Simulation summary

At the CHGNet 0.3.0 (machine-learned potential) level, a sheet of Ti4S4TeSe3 (remark: doubtful: the cell and its end members may not have kept one structure) shows an alloy formation energy referenced to the corresponding TiSSe and TiSTe sheets of -2.715 meV per atom.

According to DFT (LDA), a sheet of Ti4S4Te3Se (remark: doubtful: the cell and its end members may not have kept one structure) has an alloy formation energy referenced to the corresponding TiSSe and TiSTe sheets of -4.004 meV per atom.